DFT results

compound, system, theory, remark, E° vs SHE [V]
aqueous [TiCl(OH)₄]⁻ + e⁻ = [TiCl(OH)₄]²⁻, -, LC-ωPBE-D3(BJ)/SMD//B3LYP-D4 with no outer waters and a literature proton hydration energy, the same calculation in ωB97M-V/SMD missed its lab check; the method's mean absolute error on like measurements is 0.44 V, -1.21
aqueous half-reaction [Cu(C2H3O2)3(H2O)2]⁻ + e⁻ ⇌ [Cu(C2H3O2)3]²⁻ + 2 H2O, "ligand, in any protonation state: acetate", r2SCAN-D4/SMD//B3LYP-D4 with 12 explicit outer waters, the method's mean absolute error on like measurements is 0.30 V, -0.18
"aqueous redox couple [WO₂F₃(H₂O)]⁻/[WOF₃(OH)(H₂O)]⁻, written as [WO₂F₃(H₂O)]⁻ + H⁺ + e⁻ ⇌ [WOF₃(OH)(H₂O)]⁻", -, ωB97M-V/SMD//B3LYP-D4 with 12 explicit outer waters, the method's mean absolute error on like measurements is 0.19 V, -0.32
one-electron reduction of aqueous [TiF₄(H₂O)₂] to [TiF₄(H₂O)₂]⁻, -, r2SCAN-D4/SMD//B3LYP-D4 with 12 explicit outer waters, the method's mean absolute error on like measurements is 0.30 V, -0.62
the aqueous half-reaction [Cu(C6H8N3O2)(H2O)4]⁺ + e⁻ ⇌ [Cu(C6H8N3O2)(H2O)] + 3 H2O, "ligand, in any protonation state: L-histidinate", PBE0-D3(BJ)/SMD//B3LYP-D4 with no outer waters and a literature proton hydration energy, the same calculation in ωB97M-V/SMD missed its lab check; the method's mean absolute error on like measurements is 0.38 V, 0.12
aqueous [Cu(C₄H₄O₅)(H₂O)₅]/[Cu(C₄H₄O₅)(H₂O)₃]⁻ couple with release of 2 H₂O, "ligand, in any protonation state: L-malate", LC-ωPBE-D3(BJ)/SMD//B3LYP-D4 with no outer waters and a literature proton hydration energy, the same calculation in ωB97M-V/SMD missed its lab check; the method's mean absolute error on like measurements is 0.44 V, 0.35
"aqueous [TiF₃(OH)₂]⁻/[TiF₃(OH)(H₂O)₂]⁻ couple (H₂O, one H⁺ and one e⁻ consumed)", -, r2SCAN-D4/SMD//B3LYP-D4 with 12 explicit outer waters, the method's mean absolute error on like measurements is 0.30 V, -0.56
the aqueous half-reaction [Cu(C3H6NO2)(H2O)4]⁺ + e⁻ ⇌ [Cu(C3H6NO2)(H2O)] + 3 H2O, "ligand, in any protonation state: β-alaninate", LC-ωPBE-D3(BJ)/SMD//B3LYP-D4 with no outer waters and a literature proton hydration energy, the same calculation in ωB97M-V/SMD missed its lab check; the method's mean absolute error on like measurements is 0.44 V, 0.35
aqueous-phase redox equilibrium [TiF₃(H₂O)₃]⁺ + e⁻ ⇌ [TiF₃(H₂O)₃]⁰, -, ωB97M-V/SMD//B3LYP-D4 with 12 explicit outer waters, the method's mean absolute error on like measurements is 0.19 V, 0.27
"reduction of [Te(OH)₆] to [TeO₃]²⁻ in aqueous solution, taking up 2 e⁻ and releasing 3 H₂O", -, LC-ωPBE-D3(BJ)/SMD//B3LYP-D4 with no outer waters and a literature proton hydration energy, the same calculation in ωB97M-V/SMD missed its lab check; the method's mean absolute error on like measurements is 0.44 V, 0.11
aqueous half-reaction [TeOF4(OH)]⁻ + 2 H⁺ + 2 e⁻ ⇌ [TeF4(OH)]⁻ + H2O, -, ωB97M-V/SMD//B3LYP-D4 with no outer waters, this method missed its lab check; the method's mean absolute error on like measurements is 0.49 V, 1.28
one-electron reduction of aqueous [VCl₅(H₂O)] to [VCl₅(H₂O)]⁻, -, ωB97M-V/SMD//B3LYP-D4 with no outer waters and a literature proton hydration energy, this method missed its lab check; the method's mean absolute error on like measurements is 0.49 V, 2.89
aqueous [TiF₃(OH)₂]⁻ + e⁻ = [TiF₃(OH)₂]²⁻, -, PBE0-D3(BJ)/SMD//B3LYP-D4 with no outer waters and a literature proton hydration energy, the same calculation in ωB97M-V/SMD missed its lab check; the method's mean absolute error on like measurements is 0.38 V, -1.55
"aqueous redox couple [WOF₄(H₂O)]⁻/[WF₄(OH)(H₂O)]⁻, written as [WOF₄(H₂O)]⁻ + H⁺ + e⁻ ⇌ [WF₄(OH)(H₂O)]⁻", -, PBE0-D3(BJ)/SMD//B3LYP-D4 with 12 explicit outer waters, the method's mean absolute error on like measurements is 0.19 V, -0.71
aqueous half-reaction [GeF(OH)3(H2O)] + 2 H⁺ + 2 e⁻ ⇌ [GeF(OH)(H2O)2] + H2O, -, ωB97M-V/C-PCM//B3LYP-D4 with no outer waters, the same calculation in ωB97M-V/SMD missed its lab check, -0.21
the aqueous half-reaction [Ru(NH3)5(H2O)2]⁴⁺ + e⁻ ⇌ [Ru(NH3)5(H2O)]³⁺ + H2O, -, ωB97M-V/SMD//B3LYP-D4 with 12 explicit outer waters, the method's mean absolute error on like measurements is 0.19 V, 1.96